Cu (Fm-3m), free-standing 1.24 nm thick (111) film, 6 atomic layers, with 9 H atoms/nm² adsorbed in an ordered layer on the top face
functional: PBEsol on rescaled r2SCAN geometries
remark: this method missed its lab check on elements' work functions
mean work function φ (upper and lower surfaces): 4.92 eV